Task: estimate the TASK on r2SCAN geometries result for 4H-SiC:N (P63mc, 0.781% of C sites, [N] = 3.8×10²⁰ cm⁻³) (ordered array of neutral impurities on hexagonal (h) sites, 4 nearest-neighbor Si, pure host's r2SCAN lattice, local symmetry 3m, spin-orbit coupling neglected) (remark: not checked against measurements; another form is close in energy, and other methods may prefer it).
Answer: no. of mobile electrons per dopant atom 1

Task: estimate the TASK on r2SCAN geometries result for InP (F-43m) at a substitutional Se doping level of 6.1×10²⁰ cm⁻³ (P-site dopant fraction x = 3.12%) (periodically arranged neutral impurities, cell dimensions from r2SCAN+rVV10 for the undoped crystal, no spin-orbit interaction) (remark: not checked against measurements).
Answer: no. of mobile electrons per dopant atom 1

Task: estimate the TASK on r2SCAN geometries result for InGaZnO₄ (space group R3m) doped with 1.4×10²¹ cm⁻³ Ti on 11.1% of the Zn sites (gallium and zinc occupying different crystal layers, neutral dopant superlattice, r2SCAN cell parameters of the undoped host, SOC excluded) (remark: not checked against measurements; one dopant per cell can't show mixed charge states).
Answer: no. of mobile electrons per dopant atom 1

Task: estimate the LAK on r2SCAN geometries result for 4H-SiC:Sb (P63mc, 1.56% of Si sites, [Sb] = 7.6×10²⁰ cm⁻³) (ordered array of neutral impurities on hexagonal (h) sites, 4 nearest-neighbor C, pure host's r2SCAN lattice, local symmetry 3m, spin-orbit coupling neglected) (remark: not checked against measurements; another form is close in energy, and other methods may prefer it).
Answer: no. of mobile electrons per dopant atom 1